Pd6Sn2S [P-62m] was studied in r2SCAN meta-GGA, where its bulk resistivity times mean free path along the axis where the product is largest equals 20.2 ×10⁻¹⁶ Ω m².
LiBaCrF6 [P21/c] was studied in r2SCAN+U, where its Li–F nearest-neighbor distance equals 1.82 Å, its Cr–F nearest-neighbor distance equals 1.89 Å and its Ba–F nearest-neighbor distance equals 2.61 Å.
Ca4IrPd [C2/c] was studied in r2SCAN meta-GGA, where its formation energy equals -0.46 eV per atom.
Mn2Pd5Ga [Pbam] was studied in r2SCAN meta-GGA, where its plasma energy ħω_p equals 4.45 eV, its root-mean-square Fermi velocity equals 6.93 ×10⁵ m/s, its figure of merit ρ_0λ equals 18.6 ×10⁻¹⁶ Ω m², its smallest principal plasma frequency equals 4.24 eV, its largest principal plasma frequency equals 4.63 eV and its ρ × λ (best axis) equals 18.1 ×10⁻¹⁶ Ω m².
Within r2SCAN meta-GGA, EuAu2Si2 [I4/mmm] is found to have a bulk elastic modulus of 104 GPa.
Within r2SCAN meta-GGA, Ba2AgAu2 [P4/mbm] is found to have an unscreened free-electron (Drude) plasma energy of 2.91 eV, a minimum Drude plasma frequency over polarization directions of 2.80 eV, an energy of the lowest plasmon mode of 8.22 eV, a −ε_1/ε_2 at 633 nm of 0.43, an absorptance averaged over the solar spectrum in the opaque limit of 46 % and a visible transmittance T_vis at a film thickness of 10 nm of 43 %.
Within r2SCAN+rVV10, Rb4CaCd3Cl12 [Im-3m] is found to have a V_zz at the Rb nucleus of 0.40 ×10²¹ V/m², an asymmetry parameter η of the Rb EFG tensor of 0.00, an absolute value of the nuclear quadrupole coupling constant of rubidium of 1.30 MHz, a Rb NQR frequency ν_NQR (highest line) of 0.650 MHz, a V_zz at the Ca nucleus of 0.00 ×10²¹ V/m² and a V_zz at the Cd nucleus of -2.02 ×10²¹ V/m².
BaLaMg2 [P4/mmm] was studied in r2SCAN meta-GGA, where its net magnetization equals 0.018 T and its spin polarization at E_F equals -21 %.
Within r2SCAN meta-GGA, Ca2FeN2 [C2/m] is found to have a maximum local spin magnetic moment μ_spin within a sphere of 2.59 μ_B.
Within r2SCAN+U, Rb2CoPdCl6 [R-3m] is found to have a distance to the convex hull of 46 meV atom⁻¹ and a ρ of 3.73 g/cm3.
MgSiSe3 [P2_1/c] was studied in r2SCAN+rVV10, where its ⟨q_Bader⟩(Mg) equals 1.67 e, its ⟨q_Bader⟩(Si) equals 2.20 e and its ⟨q_Bader⟩(Se) equals -1.29 e.
YSc2Ga6 [P6/mmm] was studied in r2SCAN meta-GGA, where its reflectivity for light of wavelength 450 nm equals 58 %, its reflectivity for light of wavelength 550 nm equals 56 %, its reflectivity for light of wavelength 633 nm equals 51 % and its reflectivity for light of wavelength 650 nm equals 51 %.
Within HSE06 hybrid DFT, Rb2FeSe2 [Ibam] is found to have a computed minimum vertical gap between the valence and conduction bands of 2.89 eV.
FeNbO4 [Pnc2] was studied in r2SCAN+U, where its VB1–VB2 splitting in the spin channel of the VBM equals 0.20 eV.
Within r2SCAN meta-GGA, ZrRhIrPt [Pmmm] is found to have an elastic stiffness constant C11 of 397 GPa, an elastic stiffness constant C12 of 191 GPa, an elastic stiffness constant C13 of 181 GPa, an elastic stiffness constant C22 of 406 GPa, an elastic stiffness constant C23 of 174 GPa and an elastic stiffness constant C33 of 409 GPa.
Y6Ni2N [P2_1/c] was studied in r2SCAN meta-GGA, where its bulk elastic modulus equals 66 GPa.